r2SCAN+rVV10 run on H-capped InP(001)-2×2, neutral Al atom on In's site, 1 H/dimer, cell area 1.39 nm² finished: mean length of the Al atom's bonds to the host (in the second atomic layer) = 2.42 Å, mean length of the Al atom's bonds to the host (in the fourth atomic layer) = 2.37 Å, mean length of the Al atom's bonds to the host (in the sixth atomic layer) = 2.39 Å, mean length of the Al atom's bonds to the host (in the eighth atomic layer) = 2.38 Å, mean length of the Al atom's bonds to the host (in the tenth atomic layer) = 2.40 Å
r2SCAN+rVV10 run on clean Si(001)-(2×1) under +3.0% biaxial strain, reaction Al (adatom) + Si (top layer) → Al (top layer) + Si (adatom) (incorporation of an adatom), surface cell area 2.51 nm² (remark: a bare dimer is flat rather than buckled in some state; includes a rearrangement of the surface; on this stretched face a flat dimer may be lower) finished: mean length of the Al atom's bonds to the host (as an adatom) = 2.55 Å